calcium impurity at the CSL Σ5 (310)[001] symmetric tilt boundary in fcc copper, Cu-site substitution at the site of greatest compression, GB area per solute 0.81 nm²
functional: DFT (r2SCAN)
remark: this method missed its lab check
energy of the segregated solute minus that of the solute on a substitutional site in bulk Cu: -0.44 eV